First-principles data

When NO adsorbed on aminated monoclinic HfO₂(001), with 3.8 bridging NH₂ and 3.8 bridging OH per nm² (molecular adsorption, coverage 0.95 nm⁻²) is calculated with rev-vdW-DF2//r2SCAN+rVV10 (remark: not checked against measurements; the surface is metastable, as it has a lower form), the adsorption energy (negative if bound) is -0.39 eV.

When the reaction Rh(cod)(Cp)* + O* → Rh(cyclo[CCHCHCHCH])(cod)* + OH* on Rh(211) precovered with 7.9 O per nm² (1.78 nm² cell, cod: 1,5-cyclooctadiene) is calculated with r2SCAN+rVV10//rev-vdW-DF2 (remark: the same calculation in rev-vdW-DF2 missed its lab check on clean surfaces' barriers; the surface itself rearranges; the layer rearranges into a higher form than its reference, and a lower one may exist; an adsorbate's ring lies on the surface, and has nearly left its metal; the slab's lower magnetic state isn't used), the activation barrier from the separately adsorbed reactants is 1.13 eV.

When the band of the skeletal bend at CH bonded to two C and Ru (mixed with the bend of CH bonded to two C and Ru; skeletal bend at Ru bonded to five C and two O; the higher in wavenumber of 2 such; one mode per cell) at the reacting site before the step O-Ru(C5H5)* + H2O → O-Ru(OH)* + CpH (earlier: RuCp2 binds at O-H and loses Cp as CpH) on (101)-oriented alpha-cristobalite SiO₂ with 4.9 Q3 Si-OH surface sites per nm² (1.6 nm² surface cell) is calculated with GGA-PBEsol (remark: such values missed their lab check in r2SCAN+rVV10), the harmonic wavenumber is 795 cm-1.

We ran r2SCAN+rVV10 on hydroxylated α-Al2O3(1-102), with 4.1 terminal OH and 4.1 bridging OH per nm², after replacing 5.8 OH per nm² by Br (1.22 nm² cell) (remark: a rebuilt layer, which a real surface needn't reach; from a provisional projection; the starting surface has a lower form) and found that its mean Br-Al ICOHP (added Br bonded to 2 Al) is -3.96 eV and its mean Br-Al bond order ICOBI (added Br bonded to 2 Al) is 0.51.

We ran r2SCAN+rVV10 on the reaction O-Zr(NMe2)3* + H2O → O-Zr(NMe2)2(OH)* + HNMe2 (co-reactant's ligand exchange; following O-H* + Zr(NMe2)4 → O-Zr(NMe2)3* + HNMe2; the grafted Zr is bonded to two O and one OH of the surface) on hydroxylated monoclinic ZrO2(001), with 7.5 bridging OH per nm² (1.07 nm² cell) (remark: so low a frequency is only rough) and found that its lower bound on the transition state's imaginary frequency is 196 cm-1.

We ran HSE06 on r2SCAN geometries (VASP) on N replacing Ge at the coherent twin interface with (111) twin plane in cubic Ge [Fd3̄m] (q = 0, impurity together with the carrier it contributes, as at high dopant concentration) (remark: not checked against measurements; the cell has little or no gap) and found that its segregation energy (on the site nearest the fault plane, negative if bound) is -0.019 eV and its segregation energy (on the lowest site near the fault, negative if bound) is -0.055 eV.

We ran PBEsol on r2SCAN geometries on amorphous Ni₅₀Ta₅₀ with one Ni atom replaced by P (sample mean, one value per site) (remark: not checked against measurements; a learned potential made the glass; only 2 sites gave a value; sites were chosen for an easy hop of the host's atom) and found that its binding energy to a neighbouring Ni vacancy (positive if they attract) is 0.21 eV and its barrier to hop into a neighbouring Ni vacancy is 1.06 eV.

We ran r2SCAN with a full core hole on the mean spectrum of 8 random O atoms in amorphous indium gallium zinc oxide with an atomic ratio of In:Ga:Zn = 3:2:1 (quenched sample no. 5, free of defects, convolved with a 1 eV broadening function, energies calibrated on the observed peak of ZnO) (remark: such values missed their lab check; a learned potential made the glass) and found that its onset of the O K-edge absorption (where the cross-section reaches 0.25 Mb) is 531.93 eV, its centroid of the O K-edge absorption (over 528 to 548 eV) is 538.38 eV and its peak energy of the O K-edge absorption (the only peak) is 534.1 eV.

We ran HSE06 hybrid DFT on F on O's site in HfZrO4 [Pc] (on the O site with 1 Hf + 2 Zr neighbours at a mean 2.11 Å, net spin 0 μB at charge +1 and 1 μB at charge 0, in a metastable form at charge +1) and found that its transition level above valence band (+1/0) is 5.25 eV and its transition level below conduction band (+1/0) is 0.37 eV.

We ran HSE06 hybrid DFT on substitutional lithium on the gallium site neighboring substitutional germanium on the gallium site (Li(Ga)–Ge(Ga)) in wurtzite GaN (charge +1, spin 1, about C1 symmetry, nucleus: N with 3 Ga at 1.95 to 1.96 Å and 1 Li at 2.22 Å, 3.54 Å from the atom with the most spin) and found that its isotropic ¹⁴N hyperfine coupling a is 12.6 MHz, its axial ¹⁴N hyperfine coupling b (A∥ = a + 2b) is 17.7 MHz, its quadrupole coupling eQVzz/h of ¹⁴N is 4.44 MHz, its field-gradient asymmetry η is 0.03, its net spin on the atom (in its Voronoi cell) is 0.765 electrons and its net s spin on the atom (in its PAW sphere) is 0.019 electrons.

We ran rev-vdW-DF2 on the elementary step Ni(CH₂CHCH)* → Ni* + CH₂CHCH* on the Al-terminated NiAl(100) slab (remark: this method puts whole depositions too far uphill) and found that its reaction energy (each species adsorbed separately) is -0.01 eV.

When Pb adatom on a free-standing 1T-HfSe₂ monolayer containing a single top-layer Se vacancy is calculated with rev-vdW-DF2 on r2SCAN+rVV10 geometries (remark: the same calculation in r2SCAN+rVV10 missed its lab check; may not be converged), the energy relative to the free atom (at the transition state for passing through) is 0.63 eV and the energy relative to an adatom on the pristine sheet (at the transition state for passing through) is 2.81 eV.

When an O atom (in C5HF6O2; bonded to C, and to 2 Zn of the surface) of reacted hexafluoroacetylacetone (enol) (split into C5HF6O2 (on Zn) and H (on O)) on fluorinated hexagonal (wurtzite) ZnO(101̄0) with a surface F density of 11.9 nm⁻² (surface coverage 0.75 nm⁻²) is calculated with r2SCAN on r2SCAN+rVV10 geometries (remark: the surface is metastable, as it has a lower form; other products may be lower), the Bader charge of O (ground state) is -1.22 e, the Bader charge of O (with the core hole, counting its charge) is -0.75 e and the adsorbate's gain of Bader electrons with the core hole (which overstates the charge transfer) is 0.21.

When substitutional tin on the magnesium site (Sn(Mg)) in cubic MgO [Fm3̄m] (M_tot = 0 μ_B at q = +2, M_tot = 1 μ_B at q = +1) is calculated with HSE06 hybrid DFT (remark: one charge is never the lowest (negative U)), the mass-weighted displacement ΔQ between the charge states (+2/+1) is 1.32 amu^½ Å and the largest displacement of an atom between the charge states (+2/+1) is 0.13 Å.

When a C atom (in C9H15Pt; bonded to 2 H and C, and to Pt of the surface) of the adsorbed product of the step Pt(MeCp)Me3 → C9H15Pt* + H* (Pt(MeCp)Me3 dissociates at a C-H bond of the ring's methyl) on clean Pt(111) (surface coverage 0.94 nm⁻²) is calculated with PBEsol ΔSCF on r2SCAN+rVV10 geometries (remark: its lab check passed, but had no case like this; the program warned about the relaxation's electronic state; the product may have lower forms), the core-level C 1s binding energy (from the Fermi level, calibrated to one measured line) is 283.92 eV.

When Si-C cleavage by OH⁻(aq) in SiF₃-CH₂CH₂SiH₃ (cluster model for SiC or SiCO) (extra explicit waters: 3, etchant: 1 M, mechanism: associative) is calculated with r2SCAN-D4/SMD//B3LYP-D4 (remark: this method missed its lab check), the Gibbs energy barrier at 25 °C (largest rise from the reactants or any minimum reached first) is 125.0 kJ/mol and the log10 of the Eyring rate per bond in s⁻¹ (25 °C, 1 mol/L of etchant) is -9.1.

We ran r2SCAN meta-GGA on an O atom (bonded to 3 In and 1 Ga; 3.28 Å from the defect) at interstitial H (charge -1; as a hydroxyl; nearest metals In at 2.1 Å, In at 2.4 Å, In at 2.4 Å, In at 2.7 Å and In at 2.8 Å) in amorphous In-Ga oxide (In:Ga = 2:1) (remark: not checked against measurements; a learned potential made the glass; the structure isn't a minimum in HSE06; it may ionize in a larger cell; metals trap two of the electrons, and in HSE06 such forms are almost never as stable as charge +1; without the cell's charged background, about 0.2 eV higher per unit of positive charge; with the core hole its sign may differ) and found that its initial-state O 1s binding-energy shift (relative to its element's mean in the defect-free film) is -0.39 eV and its initial-state O 1s binding-energy shift (relative to the same atom without the defect) is -0.10 eV.

When a Ga atom (bonded to 3 N at 1.87 to 2.10 Å and 1 Si at 2.47 Å; 1.8 Å from the defect's centre; 1.1 Å into the Al0.25Ga0.75N from the interface at the N face (000-1) of Al0.25Ga0.75N) at an N vacancy (charge -1; 0.8 Å into the Al0.25Ga0.75N from the interface at the N face (000-1) of Al0.25Ga0.75N) in a stack of Si3N4 on the polar faces of Al0.25Ga0.75N is calculated with r2SCAN ΔSCF on HSE06 geometries (remark: atoms' shifts narrowly missed their lab check; one small model of the interface), the core-level Ga 2p binding-energy shift (relative to the same atom without the defect) is -0.86 eV.

When (Mg, W) co-doped layered hexagonal GaN with 12.5% Mg and 4.17% W on the cation sites, layers held flat (fully relaxed Ga₄₀Mg₆W₂N₄₈ supercell, one special quasi-random structure) is calculated with GGA-PBEsol (remark: not checked against measurements), the lattice constant a is 3.349 Å and the lattice constant c is 4.658 Å.

When a Zn atom (bonded to 3 O at 1.88 to 1.95 Å) in InGaZnO₄ quenched into the amorphous state at 3 K ps⁻¹ (defect-free, melt-quenched sample 6) is calculated with HSE06 on r2SCAN geometries (remark: such values missed their lab check; a learned potential made the glass), the quadrupole coupling C_Q of ⁶⁷Zn is 54.0 MHz.

We ran RPBE//rev-vdW-DF2 on the reaction SiH3Cl* → SiH2Cl* + H* on Si-terminated CoSi2(111) precovered with 5.4 Co per nm² (1.12 nm² cell) (remark: DFT didn't follow the whole path) and found that its reverse activation barrier from the separately adsorbed products is 0.37 eV and its energy of the transition state relative to the gas-phase reactant is -1.42 eV.

When the band of the antisymmetric C-H stretch of CH2 bonded to C and Zn (mixed with the antisymmetric C-H stretch of CH3 bonded to C; one mode per cell) at the reacting site before the step ZnEt* → Zn* + Et* (earlier: ZnEt2 dissociates at its bond to Et) on clean Ru(0001) (1.0 nm² surface cell) is calculated with GGA-PBEsol, the mean length of the stretching bonds is 1.105 Å.

When the reaction Al(CH₃)₂Cl* + ZrF₄* → Al(CH₃)₂ClF* + ZrF₃* on Al-terminated D023-ZrAl₃(110) is calculated with harmonic transition-state theory on optB88-vdW//rev-vdW-DF2 (remark: the same calculation in rev-vdW-DF2 missed its lab check on barriers; only an estimate, as no saddle converged; further bonds break past the saddle), the log10 of the forward rate constant in s⁻¹ (200 °C, per site at unit coverages) is -1.1, the log10 of the forward rate constant in s⁻¹ (300 °C, per site at unit coverages) is 1.5, the log10 of the forward rate constant in s⁻¹ (400 °C, per site at unit coverages) is 3.3 and the log10 of the backward rate constant in s⁻¹ (300 °C, per site at unit coverages) is 4.3.

We ran PBEsol on HSE06 geometries on the hydrogen interstitial neighboring substitutional zirconium on the lanthanum site (Hᵢ–Zr(La)) in hexagonal La₂O₃ (charge +1, spin 1/2, about C1 symmetry, nucleus: Zr with 5 O at 2.05 to 2.22 Å and 1 H at 2.42 Å, part of the defect, 2.42 Å from the atom with the most spin) (remark: this charge is never the stable one) and found that its net spin on the atom (in its Voronoi cell) is 0.257 electrons.

When Ni(CO)₄(a) → Ni(CO)₃(a) + CO(a) on Si-terminated NiSi₂(111) with 5.2 adsorbed CO per nm² (supercell area of 1.15 nm²) is calculated with harmonic transition-state theory on rev-vdW-DF2 (remark: this method missed its lab check on clean surfaces' barriers; the surface itself rearranges; any barrier to entering the layer is left out; may be too fast, as any rise to the separated fragments isn't counted), the log10 of the reaction probability per collision from the gas (300 °C, if the layer doesn't block it) is -4.7.

When a Zn atom (bonded to 4 O; 3.26 Å from the defect) at interstitial H (charge -1; as H on metal; nearest metals Zn at 1.6 Å, Zn at 1.7 Å, Zn at 2.3 Å, Zn at 2.5 Å and Ga at 2.9 Å) in a-GaZnO (Ga:Zn = 1:2) is calculated with HSE06 on r2SCAN geometries (remark: such values missed their lab check; a learned potential made the glass; usually not the lowest form at this charge), the quadrupole coupling C_Q of ⁶⁷Zn is 19.9 MHz.

When the gas-phase reaction Ti(CF3)(OMe)3 → Ti(OMe)3 + CF3 is calculated with a collision-limit estimate on CCSD(T)//PBE0-D3(BJ) (remark: not checked against measurements), the log10 of an upper bound on the high-pressure rate constant in s⁻¹ (200 °C) is -9.0, the log10 of an upper bound on the high-pressure rate constant in s⁻¹ (300 °C) is -3.9 and the log10 of an upper bound on the high-pressure rate constant in s⁻¹ (400 °C) is -0.4.

We ran r2SCAN+rVV10 on one Ar atom in Y₂Si₂O₇ (amorphous) (remark: not checked against measurements; a learned potential made the glass) and found that its solution energy at the lowest site (from the free gas, negative if bound, median over 5 cells) is 0.45 eV and its solution energy at the lowest site with zero-point energy (from the free gas, negative if bound, median over 5 cells) is 0.48 eV.

When substitutional zinc on the aluminum site neighboring substitutional beryllium on the aluminum site (Zn(Al)–Be(Al)) in wurtzite AlN (charge +1, spin 3/2, about Cs symmetry, nucleus: N with 1 Be at 1.77 Å, 2 Al at 1.92 Å and 1 Zn at 2.17 Å, 3.11 Å from the atom with the most spin) is calculated with r2SCAN on HSE06 geometries (remark: a lower, rearranged state exists; a state with opposed spins is lower; the ground state is unsure), the quadrupole coupling eQVzz/h of ¹⁴N is 5.14 MHz and the net spin on the atom (in its Voronoi cell) is 0.594 electrons.

When the exit-channel complex of the gas-phase SnCl₂ + BBr₃ → SnBrCl + BBr₂Cl ligand exchange (singlet state) is calculated with PW6B95-D3(BJ)//ωB97X-D3(BJ) (remark: not checked against measurements), the enthalpy at 298 K relative to the separated reactants is -50.8 kJ/mol.